Simulation summary

Q: What does r²SCAN ΔSCF on r²SCAN+rVV10 geometries give for a C atom (in a molecule with no bond to the surface; bonded to H, O and C) of intact adsorbed MeCHO on non-crystalline SiO2 carrying 4.1 OH per nm² of surface (areal coverage of 0.69 per square nanometer) (remark: its lab check passed, but had no case like this; one small patch, and a learned potential made the glass; the surface is metastable, as it has a lower form; at best metastable, as a reacted form is lower; less sure, as electrons probably drifted into a level that the hole pulls down)?
A: The core-level C 1s binding energy (from the vacuum level of the adsorbate-free surface, calibrated to one measured line) is 294.47 eV.

Q: What does RPBE ΔSCF on r²SCAN+rVV10 geometries give for a C atom (bonded to 2 H and 2 C; one of 2 alike) of intact adsorbed tricarbonyl(1,3-cyclohexadiene)ruthenium on uncovered (111) face of copper (areal coverage of 1.14 per square nanometer) (remark: its lab check passed, but had no case like this; at best metastable, as a reacted form is lower; the hole is probably overscreened in this small cell; a charge-transfer final state, so the main line may lie higher)?
A: The core-level C 1s binding energy (from the Fermi level, calibrated to one measured line) is 285.33 eV.

Q: What does HSE06 ΔSCF on r²SCAN+rVV10 geometries give for a C atom (in CH3In; bonded to 3 H and In) of reacted InMe3 (split into CH3In (on Si) and 2 × CH3 (on Si)) on H-covered Si(100)-p(2×1) with all dimers doubly occupied (one H per dimer Si) (areal coverage of 0.85 per square nanometer) (remark: its lab check passed, but had no case like this; other products may be lower)?
A: The core-level C 1s binding energy (from the vacuum level of the adsorbate-free surface, calibrated to one measured line) is 288.34 eV.

Task: estimate the PBEsol ΔSCF on r²SCAN+rVV10 geometries result for a C atom (bonded to 3 H and Si; one of 2 alike) of intact adsorbed SiMe2(NMe2)2 on uncovered (110) face of molybdenum (areal coverage of 0.89 per square nanometer) (remark: its lab check passed, but had no case like this; at best metastable, as a reacted form is lower; the hole is probably overscreened in this small cell).
Answer: core-level C 1s binding energy (from the Fermi level, calibrated to one measured line) 284.67 eV

Task: estimate the r²SCAN ΔSCF on r²SCAN+rVV10 geometries result for a C atom (bonded to 2 C and O, and to N of the surface) of intact adsorbed acetylacetone (enol) on beta-Si3N4 (0001) (clean surface) (areal coverage of 0.67 per square nanometer) (remark: its lab check passed, but had no case like this; the surface is metastable, as it has a lower form; at best metastable, as a reacted form is lower).
Answer: core-level C 1s binding energy (from the vacuum level of the adsorbate-free surface, calibrated to one measured line) 293.80 eV

Task: estimate the r²SCAN ΔSCF on r²SCAN+rVV10 geometries result for a C atom (in C4H10AlO; bonded to 3 H and C; one of 2 alike) of reacted AlMe2(OiPr) (split into C4H10AlO (on Ru) and CH4 (with H from the slab, with no bond to the surface)) on Ru(0001) with 1 ML of H in fcc sites (areal coverage of 0.99 per square nanometer) (remark: its lab check passed, but had no case like this; other products may be lower; the hole is probably overscreened in this small cell).
Answer: core-level C 1s binding energy (from the Fermi level, calibrated to one measured line) 284.65 eV

Q: What does PBEsol ΔSCF on r²SCAN+rVV10 geometries give for a C atom (bonded to H, C and N; 0.5 Å below the adsorbate-free surface's top heavy atom) of intact adsorbed imidazole on non-crystalline HfO2 carrying 6.7 OH per nm² of surface (areal coverage of 0.84 per square nanometer) (remark: its lab check passed, but had no case like this; one small patch, and a learned potential made the glass)?
A: The core-level C 1s binding energy (from the vacuum level of the adsorbate-free surface, calibrated to one measured line) is 290.51 eV.

Q: What does PBEsol ΔSCF on r²SCAN+rVV10 geometries give for a C atom (in C5H9O2; bonded to 4 C) of reacted tBuCOOH (split into C5H9O2 (on Zr) and H (on O)) on surface-hydroxylated m-ZrO2(-111) (4.5 OH_br/nm²) (areal coverage of 0.75 per square nanometer) (remark: its lab check passed, but had no case like this; other products may be lower)?
A: The core-level C 1s binding energy (from the vacuum level of the adsorbate-free surface, calibrated to one measured line) is 290.30 eV.

Task: estimate the PBEsol ΔSCF on r²SCAN+rVV10 geometries result for a C atom (in C9H24HfN3; bonded to 2 H, N and C; one of 3 alike) of the adsorbed product of the step O-H* + Hf(NEtMe)4 → O-Hf(NEtMe)3* + HNEtMe on dimerized Ge(100) (2×1) fully covered by OH/H pairs, one per dimer, with the OH groups in line along one side of the row (areal coverage of 0.78 per square nanometer) (remark: its lab check passed, but had no case like this; the product may have lower forms).
Answer: core-level C 1s binding energy (from the vacuum level of the adsorbate-free surface, calibrated to one measured line) 290.26 eV

Q: What does RPBE ΔSCF on r²SCAN+rVV10 geometries give for a C atom (bonded to 2 H, N and C; one of 8 alike) of gaseous tetrakis(diethylamido)titanium (Ti(NEt2)4) (isolated molecule)?
A: The core-level C 1s binding energy (from the vacuum level, calibrated to one measured line) is 290.55 eV and the core-level C 1s binding-energy shift (relative to C bonded to 4 H in gaseous CH4) is -0.29 eV.

Task: estimate the PBEsol ΔSCF on r²SCAN+rVV10 geometries result for a C atom (bonded to 2 H, O and C; one of 3 alike) of gaseous triethoxoantimony (Sb(OEt)3) (isolated, in vacuum) (remark: its lab check passed, but lacked some of these elements).
Answer: core-level C 1s binding energy (from the vacuum level, calibrated to one measured line) 291.79 eV and core-level C 1s binding-energy shift (relative to C bonded to 4 H in gaseous CH4) 0.95 eV

Q: What does PBEsol ΔSCF on r²SCAN+rVV10 geometries give for a C atom (in C13H17HfO; bonded to 3 C) of the adsorbed product of the step O-H* + Hf(MeCp)2Me(OMe) → O-Hf(MeCp)2(OMe)* + CH4 on surface-hydroxylated (0001) α-Al2O3 (areal density of bridging OH = 15.3 nm⁻²) (areal coverage of 0.73 per square nanometer) (remark: its lab check passed, but had no case like this; the product may have lower forms)?
A: The core-level C 1s binding energy (from the vacuum level of the adsorbate-free surface, calibrated to one measured line) is 287.41 eV.

Task: estimate the r²SCAN ΔSCF on r²SCAN+rVV10 geometries result for a C atom (in C6H15O3Ti; bonded to H, O and 2 C; one of 2 alike) of the adsorbed product of the step O-Ti(OiPr)3* + H2O → O-Ti(OH)(OiPr)2* + iPrOH (earlier: Ti(OiPr)4 binds at O-H and loses OiPr as iPrOH) on hydroxylated anatase TiO2(001) surface (4.7 terminal OH/nm²) (areal coverage of 0.78 per square nanometer) (remark: its lab check passed, but had no case like this; the real surface's full reconstruction is left out; the product may have lower forms).
Answer: core-level C 1s binding energy (from the vacuum level of the adsorbate-free surface, calibrated to one measured line) 291.55 eV

Task: estimate the r²SCAN ΔSCF on r²SCAN+rVV10 geometries result for a C atom (bonded to H, 2 C and Ir; C-C 1.44 Å, C-Ir 2.18 Å; one of 2 alike) of gaseous (1,3-cyclohexadiene)(methylcyclopentadienyl)iridium (Ir(MeCp)(chd)) (isolated, in vacuum) (remark: its lab check passed, but lacked some of these elements).
Answer: core-level C 1s binding energy (from the vacuum level, calibrated to one measured line) 289.94 eV, core-level C 1s binding-energy shift (relative to C bonded to 4 H in gaseous CH4) -0.90 eV, initial-state part of the C 1s shift (relative to C bonded to 4 H in gaseous CH4) 0.93 eV and final-state (screening) part of the C 1s shift (relative to C bonded to 4 H in gaseous CH4) -1.83 eV

Task: estimate the PBEsol ΔSCF on r²SCAN+rVV10 geometries result for a C atom (bonded to 3 H and N; one of 4 alike) of intact adsorbed SiMe2(NMe2)2 on TiN(100) (clean surface) (areal coverage of 0.86 per square nanometer) (remark: its lab check passed, but had no case like this; the hole is probably overscreened in this small cell).
Answer: core-level C 1s binding energy (from the Fermi level, calibrated to one measured line) 286.95 eV

Q: What does PBEsol ΔSCF on r²SCAN+rVV10 geometries give for a C atom (bonded to 3 H and N; one of 6 alike) of intact adsorbed SiH(NMe2)3 on bare NiSi(010), in the setting Pnma, whose b is the shortest axis (coverage 0.89 per nm²) (remark: its lab check passed, but had no case like this; the thin slab distorts; the surface is metastable, as it has a lower form; at best metastable, as a reacted form is lower; the hole is probably overscreened in this small cell; a charge-transfer final state, so the main line may lie higher)?
A: The core-level C 1s binding energy (from the Fermi level, calibrated to one measured line) is 286.57 eV.

Task: estimate the HSE06 ΔSCF on r²SCAN+rVV10 geometries result for a C atom (bonded to 3 H and In; one of 3 alike) of gaseous trimethylindium (InMe3) (isolated, in vacuum) (remark: its lab check passed, but lacked some of these elements).
Answer: core-level C 1s binding energy (from the vacuum level, calibrated to one measured line) 289.39 eV and core-level C 1s binding-energy shift (relative to C bonded to 4 H in gaseous CH4) -1.45 eV

Task: estimate the RPBE ΔSCF on r²SCAN+rVV10 geometries result for a C atom (bonded to 4 C; C-C 1.51 to 1.54 Å) of gaseous 2,2,6,6-tetramethyl-3,5-heptanedione (enol) (Hthd) (isolated, in vacuum).
Answer: core-level C 1s binding energy (from the vacuum level, calibrated to one measured line) 290.91 eV and core-level C 1s binding-energy shift (relative to C bonded to 4 H in gaseous CH4) 0.07 eV

Q: What does HSE06 ΔSCF on r²SCAN+rVV10 geometries give for a C atom (in C4H12HfO4; bonded to 3 H and O; C-O 1.40 Å; one of 3 alike) of reacted Hf(OMe)4 (inserted into a surface Ge-Si bond) on (100)-oriented Si0.5Ge0.5 in the 2×1 dimer reconstruction with one chemisorbed H at every dimer atom (areal coverage of 0.82 per square nanometer) (remark: its lab check passed, but had no case like this; one random arrangement of the alloy; other products may be lower)?
A: The core-level C 1s binding energy (from the vacuum level of the adsorbate-free surface, calibrated to one measured line) is 291.19 eV.

Q: What does r²SCAN ΔSCF on r²SCAN+rVV10 geometries give for a C atom (in CH3O3S; bonded to 3 H and S) of the adsorbed product of the step OH* + MeSO3H → O3SMe* + H2O on hydroxylated hexagonal La2O3(0001) surface at a coverage of 10.0 OH nm⁻² (areal coverage of 0.83 per square nanometer) (remark: its lab check passed, but had no case like this; one of several forms of this termination; the surface is metastable, as it has a lower form; the product may have lower forms; a little less sure, as it converged slowly)?
A: The core-level C 1s binding energy (from the vacuum level of the adsorbate-free surface, calibrated to one measured line) is 290.23 eV.

Task: estimate the r²SCAN ΔSCF on r²SCAN+rVV10 geometries result for a C atom (bonded to 3 H and As; one of 3 alike) of gaseous trimethylarsine (AsMe3) (isolated, in vacuum) (remark: its lab check passed, but lacked some of these elements).
Answer: core-level C 1s binding energy (from the vacuum level, calibrated to one measured line) 290.08 eV, core-level C 1s binding-energy shift (relative to C bonded to 4 H in gaseous CH4) -0.76 eV, initial-state part of the C 1s shift (relative to C bonded to 4 H in gaseous CH4) 0.39 eV and final-state (screening) part of the C 1s shift (relative to C bonded to 4 H in gaseous CH4) -1.15 eV

Task: estimate the RPBE ΔSCF on r²SCAN+rVV10 geometries result for a C atom (bonded to 3 F and C) of intact adsorbed CF3COOH on Ir(111)-(2×2)-O (θ = 1/4, fcc sites) (areal coverage of 0.98 per square nanometer) (remark: its lab check passed, but had no case like this; at best metastable, as a reacted form is lower; a bond of the surface opens).
Answer: core-level C 1s binding energy (from the Fermi level, calibrated to one measured line) 290.93 eV

Q: What does PBEsol ΔSCF on r²SCAN+rVV10 geometries give for a C atom (bonded to 3 C; C-C 1.35 to 1.51 Å; one of 2 alike) of gaseous pentamethylcyclopentadiene (C5Me5H) (isolated, in vacuum)?
A: The core-level C 1s binding energy (from the vacuum level, calibrated to one measured line) is 289.39 eV and the core-level C 1s binding-energy shift (relative to C bonded to 4 H in gaseous CH4) is -1.45 eV.

Task: estimate the HSE06 ΔSCF on r²SCAN+rVV10 geometries result for a C atom (bonded to 3 H and N; one of 4 alike) of gaseous bis(1-dimethylamino-2-methyl-2-propoxo)nickel (Ni(dmamp)2) (isolated, in vacuum) (remark: its lab check passed, but lacked some of these elements).
Answer: core-level C 1s binding energy (from the vacuum level, calibrated to one measured line) 291.08 eV and core-level C 1s binding-energy shift (relative to C bonded to 4 H in gaseous CH4) 0.24 eV